DFT results

| Crystal | Symmetry | Case | Theory | Remark | Surface energy per unit area [J/m^2] |
|---|---|---|---|---|---|
| monoclinic Tl3PbNbO5(100) surface | Cm | - | r2SCAN | - | 0.3 |
| Zn12GaAl3Sb8Te10 | P1 | (301) surface | r2SCAN | may be polar | 0.5 |